crystal  symmetry  method  formation energy [eV per atom]
BaMgHgSb2  Pnma  HSE06+D3  -0.70
CaHgTi2O6  I-42m  r²SCAN  -2.74
PaMgCSb  P4/nmm  r²SCAN  -0.53
Hf3Ti2PbB8  P-6m2  r²SCAN  -0.92
Sc2Zr6TiC9  P-31m  r²SCAN  -0.84
TiFeRhAl  P4/nmm  r²SCAN  -0.76
Be2Si2C3  R3m  HSE06  -0.15
Na5VS4  P21/m  HSE06  -1.24